Sr2Ni2AsP in P-6m2 was studied in r²SCAN, where its mean interband ε2 from 800 to 2500 nm equals 15. TaMoNi6 in Pmm2 was studied in r²SCAN, where its mean interband ε2 from 800 to 2500 nm equals 40. Within r²SCAN, Mn2AlSi in I4/mmm is found to have a mean interband ε2 from 800 to 2500 nm of 24. Nb2V3Fe in P63/mmc was studied in r²SCAN, where its mean interband ε2 from 800 to 2500 nm equals 47.